Computed values

Q: What does r2SCAN meta-GGA give for PrCoO₃ [R-3c] (remark: 4f moments left out)?
A: The magnetic moment per atom is 0.00 Bohr magnetons per atom.

Task: estimate the r2SCAN meta-GGA result for Al2CS [C222].
Answer: magnetic moment per atom 0.00 Bohr magnetons per atom

Task: estimate the r2SCAN+rVV10 result for SrTh₅Sb₃ [Pm].
Answer: magnetic moment per atom 0.03 Bohr magnetons per atom

Task: estimate the r2SCAN+rVV10 result for HfCl₄ [P2/c].
Answer: magnetic moment per atom 0.00 Bohr magnetons per atom

Task: estimate the r2SCAN meta-GGA result for Sr10Ce2Cu3O6N6 [Immm] (remark: the magnetic order is undecided).
Answer: magnetic moment per atom 0.04 Bohr magnetons per atom

Q: What does r2SCAN meta-GGA give for ZnSnN₂ [P-4m2]?
A: The magnetic moment per atom is 0.00 Bohr magnetons per atom.

Task: estimate the r2SCAN+rVV10 result for cinnabar HgTe [P3₁21].
Answer: magnetic moment per atom 0.00 Bohr magnetons per atom

Q: What does HSE06 hybrid DFT give for SbAsO4 [C2221]?
A: The magnetic moment per atom is 0.00 Bohr magnetons per atom.

Q: What does r2SCAN meta-GGA give for Y₄O₅Te [P-3m1]?
A: The magnetic moment per atom is 0.00 Bohr magnetons per atom.

Task: estimate the r2SCAN meta-GGA result for Rb₂In₃Re₅O₂₀ [I-4].
Answer: magnetic moment per atom 0.00 Bohr magnetons per atom

Task: estimate the HSE06 hybrid DFT result for InBr [Fm-3m].
Answer: magnetic moment per atom 0.00 Bohr magnetons per atom

Task: estimate the r2SCAN meta-GGA result for MnAlSi [C2/c].
Answer: magnetic moment per atom 0.00 Bohr magnetons per atom

Task: estimate the r2SCAN meta-GGA result for Ba₃Mo₂O₉ [R-3c].
Answer: magnetic moment per atom 0.00 Bohr magnetons per atom

Q: What does r2SCAN meta-GGA give for Cu₃Au₄Al₇O₁₄ [R-3m]?
A: The magnetic moment per atom is 0.00 Bohr magnetons per atom.

Task: estimate the r2SCAN meta-GGA result for Pd₄P₅S₃ [P2₁].
Answer: magnetic moment per atom 0.00 Bohr magnetons per atom

Q: What does r2SCAN meta-GGA give for KSi₁₈C₁₈H₁₂Br [P312]?
A: The magnetic moment per atom is 0.00 Bohr magnetons per atom.

Task: estimate the r2SCAN meta-GGA result for CsTa₆Si₆N₁₅F [P-6].
Answer: magnetic moment per atom 0.07 Bohr magnetons per atom

Q: What does r2SCAN meta-GGA give for Zr₂AlSi₃ [Amm2]?
A: The magnetic moment per atom is 0.00 Bohr magnetons per atom.

Task: estimate the r2SCAN meta-GGA result for Zr₃Fe₄Ge₂Si₂ [Immm].
Answer: magnetic moment per atom 0.00 Bohr magnetons per atom

Q: What does r2SCAN meta-GGA give for RuIr₄ [I4/m]?
A: The magnetic moment per atom is 0.00 Bohr magnetons per atom.

Q: What does r2SCAN meta-GGA give for ZnGe2 [Cmcm]?
A: The magnetic moment per atom is 0.00 Bohr magnetons per atom.

Task: estimate the r2SCAN+rVV10 result for Ti₄Sb₂Se₃S₈ [P-1].
Answer: magnetic moment per atom 0.00 Bohr magnetons per atom

Q: What does r2SCAN+rVV10 give for MgAl₂Se₄ [Pc]?
A: The magnetic moment per atom is 0.00 Bohr magnetons per atom.

Task: estimate the r2SCAN meta-GGA result for CuAl₂PN₄ [Pnma].
Answer: magnetic moment per atom 0.00 Bohr magnetons per atom

Task: estimate the r2SCAN meta-GGA result for B3As2P [Imm2].
Answer: magnetic moment per atom 0.00 Bohr magnetons per atom

Task: estimate the r2SCAN meta-GGA result for Ca₅MgO₆ [P-3m1].
Answer: magnetic moment per atom 0.00 Bohr magnetons per atom

Q: What does r2SCAN+rVV10 give for BaSrCdMoO₆ [P2₁]?
A: The magnetic moment per atom is 0.00 Bohr magnetons per atom.

Q: What does r2SCANh give for SrMg5Zn12N12 [P-31m]?
A: The magnetic moment per atom is 0.00 Bohr magnetons per atom.

Task: estimate the r2SCAN+rVV10 result for NaF [P6₃/mmc].
Answer: magnetic moment per atom 0.00 Bohr magnetons per atom

Q: What does r2SCAN meta-GGA give for YWSi [P4/nmm] (remark: the magnetic order is undecided)?
A: The magnetic moment per atom is 0.12 Bohr magnetons per atom.

Q: What does r2SCAN meta-GGA give for ScGa5(BO3)6 [P-3]?
A: The magnetic moment per atom is 0.00 Bohr magnetons per atom.

Task: estimate the r2SCAN meta-GGA result for B₇C₄N₇ [Cc].
Answer: magnetic moment per atom 0.00 Bohr magnetons per atom